Calculated properties

isolated Ni adatom on Ni(111) biaxially compressed by 1.5% by transition-state theory on r2SCAN+rVV10 with RPBE's prefactor (remark: not checked against measurements; only a scale, as the barrier is under 3 kT) => single-path hopping rate in the most favourable direction at 100 °C 1.2e+11 s⁻¹, single-path hopping rate in the most favourable direction at 250 °C 2.7e+11 s⁻¹, single-path hopping rate in the most favourable direction at 400 °C 4.4e+11 s⁻¹
isolated Ni adatom on H-covered Ru(0001) (1 ML H, fcc sites) by transition-state theory on rev-vdW-DF2 with r2SCAN+rVV10's prefactor (remark: the same calculation in r2SCAN+rVV10 missed its lab check on barriers) => single-path hopping rate in the most favourable direction at 25 °C 1e+06 s⁻¹, single-path hopping rate in the most favourable direction at 100 °C 2e+07 s⁻¹, single-path hopping rate in the most favourable direction at 250 °C 6.2e+08 s⁻¹, single-path hopping rate in the most favourable direction at 400 °C 4.1e+09 s⁻¹
Cu adatom (single) on Cu(111), top layer Cu_3Mg in composition by transition-state theory on r2SCAN+rVV10 (remark: not checked against measurements; the added element's arrangement is assumed) => single-path hopping rate in the most favourable direction at 25 °C 19 s⁻¹, single-path hopping rate in the most favourable direction at 100 °C 3900 s⁻¹, single-path hopping rate in the most favourable direction at 250 °C 1.6e+06 s⁻¹, single-path hopping rate in the most favourable direction at 400 °C 4.7e+07 s⁻¹
isolated Cu atom adsorbed on Ir(111) covered by two pseudomorphic Ru overlayers by transition-state theory on PBEsol with r2SCAN+rVV10's prefactor (remark: not checked against measurements; the added element's arrangement is assumed; only a scale, as the barrier is under 3 kT) => single-path hopping rate in the most favourable direction at 250 °C 1.3e+11 s⁻¹, single-path hopping rate in the most favourable direction at 400 °C 2.5e+11 s⁻¹
lone W ad-atom on Ag(111) by transition-state theory on PBEsol with r2SCAN+rVV10's prefactor (remark: the same calculation in r2SCAN+rVV10 missed its lab check on barriers; only a scale, as the barrier is under 3 kT) => single-path hopping rate in the most favourable direction at 25 °C 2.9e+11 s⁻¹, single-path hopping rate in the most favourable direction at 100 °C 3.8e+11 s⁻¹, single-path hopping rate in the most favourable direction at 250 °C 5.1e+11 s⁻¹, single-path hopping rate in the most favourable direction at 400 °C 5.9e+11 s⁻¹
individual Ir adatom on Mo(110) at +3% (tensile) in-plane biaxial strain by transition-state theory on r2SCAN+rVV10 (remark: not checked against measurements) => single-path hopping rate in the most favourable direction at 25 °C 0.16 s⁻¹, single-path hopping rate in the most favourable direction at 100 °C 61 s⁻¹, single-path hopping rate in the most favourable direction at 250 °C 53000 s⁻¹, single-path hopping rate in the most favourable direction at 400 °C 2.2e+06 s⁻¹
Co adatom (single) on Co(0001), top layer Co_3In in composition by transition-state theory on r2SCAN+rVV10 with RPBE's prefactor (remark: not checked against measurements; the adatom is metastable, as it's lower once it enters or rearranges the surface; the added element's arrangement is assumed) => single-path hopping rate in the most favourable direction at 25 °C 1.2 s⁻¹, single-path hopping rate in the most favourable direction at 100 °C 400 s⁻¹, single-path hopping rate in the most favourable direction at 250 °C 290000 s⁻¹, single-path hopping rate in the most favourable direction at 400 °C 1.1e+07 s⁻¹
a single Cu adatom on W(110) with Ta in a quarter of its top layer by transition-state theory on RPBE with r2SCAN+rVV10's prefactor (remark: not checked against measurements; the added element's arrangement is assumed) => single-path hopping rate in the most favourable direction at 25 °C 270000 s⁻¹, single-path hopping rate in the most favourable direction at 100 °C 6.3e+06 s⁻¹, single-path hopping rate in the most favourable direction at 250 °C 2.3e+08 s⁻¹, single-path hopping rate in the most favourable direction at 400 °C 1.7e+09 s⁻¹
individual Cu adatom on Rh(111) at +3% (tensile) in-plane biaxial strain by transition-state theory on r2SCAN+rVV10 with PBEsol's prefactor (remark: not checked against measurements; the slab's magnetism may be an artefact; only a scale, as the barrier is under 3 kT) => single-path hopping rate in the most favourable direction at 250 °C 1.3e+11 s⁻¹, single-path hopping rate in the most favourable direction at 400 °C 2.4e+11 s⁻¹
Cu/TiN(100) (single adatom, bare surface) by transition-state theory on rev-vdW-DF2 with r2SCAN+rVV10's prefactor (remark: the same calculation in r2SCAN+rVV10 missed its lab check on barriers; the program warned about an electronic state; only a scale, as the barrier is under 3 kT) => single-path hopping rate in the most favourable direction at 25 °C 1.1e+12 s⁻¹, single-path hopping rate in the most favourable direction at 100 °C 1.2e+12 s⁻¹, single-path hopping rate in the most favourable direction at 250 °C 1.4e+12 s⁻¹, single-path hopping rate in the most favourable direction at 400 °C 1.5e+12 s⁻¹